DFT results

rev-vdW-DF2 run on CH₂NC on the Al/Cu-terminated η2-CuAl(001) surface, with a the longest and b the shortest cell axis finished: shortest adsorbate-to-substrate C–Cu bond distance = 1.93 Å, shortest adsorbate-to-substrate C–Al bond distance = 1.98 Å, shortest adsorbate-to-substrate N–Al bond distance = 1.96 Å, longest C-N bond length in the adsorbate = 1.44 Å, C–H bond distance in the adsorbate = 1.10 Å